Simulation summary

amorphous InGaZnO₄ with a low mass density of 5.24 g cm⁻³, Zn atom (bonded to 5 O; 2.97 Å from the defect) at interstitial H (charge -1; as a hydroxyl; nearest metals Ga at 2.6 Å, In at 2.7 Å, In at 2.7 Å, In at 2.9 Å and Zn at 3.0 Å) / HSE06 on r2SCAN geometries (remark: such values missed their lab check; a learned potential made the glass; metals trap two of the electrons, and in HSE06 such forms are almost never as stable as charge +1; includes a lasting rearrangement of the glass) / C_Q(⁶⁷Zn) 9.5 MHz